{"compound": "MnPtCu2", "space_group": "I4/mmm", "method": "BLYP", "DOS within ~0.2 eV of EF [states/eV per atom]": 0.425, "average vF [10⁵ m/s]": 5.688, "electron spin polarization in an energy window around EF [%]": -19.45, "largest atomic spin magnetic moment [Bohr magnetons]": 3.632}
{"compound": "KO8", "space_group": "I4mm", "method": "AM05", "DOS within ~0.2 eV of EF [states/eV per atom]": 0.548}
{"compound": "PtCuGa2", "space_group": "I-4m2", "method": "SCAN", "DOS within ~0.2 eV of EF [states/eV per atom]": 0.197, "average vF [10⁵ m/s]": 9.175}
{"compound": "V3B4", "space_group": "Immm", "system": "+2% uniaxial strain along [100], other dimensions held", "method": "r2SCAN meta-GGA", "DOS within ~0.2 eV of EF [states/eV per atom]": 0.389, "strain-induced change in total energy [meV per atom]": 6.762, "uniaxial tensile stress (negative in compression) [GPa]": 12.61}
{"compound": "Sc4In2C", "space_group": "I4/mmm", "method": "SOGGA", "DOS within ~0.2 eV of EF [states/eV per atom]": 0.665}
{"compound": "Ta2NbCN2", "space_group": "Pm", "system": "+3% shear strain between [100] and [010]", "method": "DFT (PBEsol)", "DOS within ~0.2 eV of EF [states/eV per atom]": 0.229, "strain-induced change in total energy [meV per atom]": 4.914, "shear stress τ [GPa]": 4.589}
{"compound": "ScCdGa", "space_group": "P-6m2", "method": "DFT (PBEsol)", "DOS within ~0.2 eV of EF [states/eV per atom]": 0.657, "average vF [10⁵ m/s]": 4.655, "Voigt–Reuss–Hill shear modulus [GPa]": 50.54, "Hill Young's modulus EH [GPa]": 126.0, "elastic stiffness constant C11 [GPa]": 161.7, "elastic stiffness constant C12 [GPa]": 62.24}
{"compound": "CaLaNi2Si4", "space_group": "Amm2", "system": "+1% biaxial strain in the (100) plane", "method": "r2SCAN meta-GGA", "DOS within ~0.2 eV of EF [states/eV per atom]": 0.397, "strain-induced change in total energy [meV per atom]": 2.124, "mean biaxial stress (tension positive) [GPa]": 1.977}
{"compound": "SrPdAuAg", "space_group": "I-4m2", "system": "on the lattice of CaPdAuAg", "method": "r2SCAN meta-GGA", "DOS within ~0.2 eV of EF [states/eV per atom]": 0.228, "average vF [10⁵ m/s]": 8.942, "direction-averaged Drude plasma frequency [eV]": 5.142, "basal-plane Drude plasma energy ħω_p [eV]": 5.212, "bare c-axis plasma frequency ωp,c [eV]": 4.999, "orientation-averaged ρλ product [10⁻¹⁶ Ω m²]": 17.23}
{"compound": "Hf2TaNbGe2", "space_group": "Immm", "system": "+4.5% shear strain between [001] and [010]", "method": "HSE06 hybrid DFT", "DOS within ~0.2 eV of EF [states/eV per atom]": 0.334, "strain-induced change in total energy [meV per atom]": 10.12, "shear stress τ [GPa]": 3.953}
{"compound": "HgSnSe2", "space_group": "P4/mmm", "method": "HSE06 hybrid DFT", "DOS within ~0.2 eV of EF [states/eV per atom]": 0.195, "average vF [10⁵ m/s]": 9.411, "Voigt–Reuss–Hill shear modulus [GPa]": 23.72, "Hill Young's modulus EH [GPa]": 62.79, "elastic stiffness constant C11 [GPa]": 89.72, "elastic stiffness constant C12 [GPa]": 50.61}
{"compound": "Pd7In", "space_group": "I4/mmm", "system": "+3% uniaxial strain along [100], other dimensions held", "method": "v2-sregTM", "DOS within ~0.2 eV of EF [states/eV per atom]": 1.274}
{"compound": "Ti2AlCu", "space_group": "P4/mmm", "method": "DFT-LDA", "DOS within ~0.2 eV of EF [states/eV per atom]": 1.177, "average vF [10⁵ m/s]": 2.963}
{"compound": "ordered Hf0.5Ti0.5C", "space_group": "Pmmn", "method": "WC", "DOS within ~0.2 eV of EF [states/eV per atom]": 0.151}
{"compound": "InAl3N2As2", "space_group": "P3m1", "system": "+1.2% shear strain between [1-100] and [11-20]", "method": "SOGGA", "DOS within ~0.2 eV of EF [states/eV per atom]": 0.095, "strain-induced change in total energy [meV per atom]": 0.301, "shear stress τ [GPa]": 0.429}
{"compound": "beta-TiBr3", "space_group": "P63/mcm", "method": "MS-PBEl", "remark": "doubtful: the k-mesh, or the interpolation on it, may be too coarse", "DOS within ~0.2 eV of EF [states/eV per atom]": 0.523, "electron spin polarization in an energy window around EF [%]": 46.22, "largest atomic spin magnetic moment [Bohr magnetons]": 0.145}
{"compound": "Ge2SiC", "space_group": "P-4m2", "system": "+2.25% uniaxial strain along [110]", "method": "DFT (PBEsol)", "DOS within ~0.2 eV of EF [states/eV per atom]": 0.066, "strain-induced change in total energy [meV per atom]": 3.725, "uniaxial tensile stress (negative in compression) [GPa]": 3.350}
{"compound": "RbKHgP", "space_group": "P63mc", "method": "DFT-LDA", "DOS within ~0.2 eV of EF [states/eV per atom]": 0.736}
{"compound": "BaLuTe2", "space_group": "P4/mmm", "system": "on the lattice of BaLaTe2", "method": "optB86b-vdW", "DOS within ~0.2 eV of EF [states/eV per atom]": 0.640, "average vF [10⁵ m/s]": 5.098}
{"compound": "Cd3Pt4Li", "space_group": "I4/mmm", "system": "on the lattice of Cd3Pt4In", "method": "r2SCAN+SOC", "DOS within ~0.2 eV of EF [states/eV per atom]": 0.301}
{"compound": "NiB2", "space_group": "P63/mmc", "method": "optB88-vdW", "DOS within ~0.2 eV of EF [states/eV per atom]": 0.450}
{"compound": "BaRh2GeAs", "space_group": "I4mm", "system": "+3% biaxial strain in the (001) plane", "method": "HSE06 hybrid DFT", "DOS within ~0.2 eV of EF [states/eV per atom]": 0.418, "strain-induced change in total energy [meV per atom]": 17.21, "mean biaxial stress (tension positive) [GPa]": 4.300}
{"compound": "ScHf3N2S2", "space_group": "P3m1", "method": "HSE12s", "DOS within ~0.2 eV of EF [states/eV per atom]": 0.310}
{"compound": "InB4N4P", "space_group": "R3m", "method": "DFT (PBEsol)", "DOS within ~0.2 eV of EF [states/eV per atom]": 0.166}